| crystal | space group | case | method | remark | high-frequency dielectric constant |
|---|---|---|---|---|---|
| gadolinium scandium oxide (GdScO3) | #62 | r2SCAN+rVV10 optimized structure | HSE06 | on the structure from r²SCAN+rVV10 | 4.21 |
| orthorhombic potassium chlorate(VII) | - | - | HSEsol | - | 2.14 |